According to DFT (PBEsol), a (100) film of V4Rh5 (thickness ≈ 8 Å, indexed as {110} in the underlying cubic cell) has a density of states within about 0.2 eV of the Fermi energy of 1.261 states/eV per atom.

At the hybrid DFT (HSE06) level, a substitutional Zn impurity at the Ga site (next to 5 Ga) in BaCoGa6 [P4/mmm] (16.7% Zn substitution) shows a density of states within about 0.4 eV of the Fermi energy of 0.395 states/eV per atom.

At the DFT (r2SCAN) level, the (001) surface of ScSeS [C2/m] (10.1 Å film) shows a surface formation energy of 0.35 J/m2.

At the DFT (r2SCAN) level, a neutral P monovacancy in Ba3As2P [P-62m] (36-site supercell) shows an average outward displacement of the defect's nearest neighbors of -0.467 Å and a largest displacement of a host atom of 0.467 Å.

At the AM05 level, a substitutional Sn impurity at the Ge site in Cu2Sb-type manganese aluminum germanide [P4/nmm] (1-in-8 replacement) shows a density of states within about 0.4 eV of the Fermi energy of 0.528 states/eV per atom, a DOS spin polarization near EF of -12.51 %, a total spin moment ms of the cell of 17.03 μ_B and a maximum atom-resolved spin moment of 2.182 μ_B.

According to hybrid DFT (HSE06), a (010)-oriented surface of BaMgO2 [Pnma] (8.7 Å thick film) has a calculated band gap Eg of 3.25 eV.

At the BLYP level, a (110)-oriented surface of zirconium titanate [I4_1md] (9.4 Å thick film) shows an electron affinity χ of 4.23 eV.

At the vdW-DF3-opt1 level, a (100)-oriented surface of Mg2InBi [Pmmn] (8.0 Å thick film) (remark: doubtful) shows a density of states within about 0.2 eV of the Fermi energy of 0.415 states/eV per atom.